Simulation summary

When Nb4FeCu (P4/mbm) (2/2 superlattice) is calculated with SevenNet-l3i5 (machine-learned potential), the formation energy is 0.02 eV per atom.
When TiWRu6Al4 (Pmmm) (1/1 superlattice) is calculated with vdW-DF (remark: doubtful: it includes the strain energy of another functional's geometry), the formation energy is -0.59 eV per atom.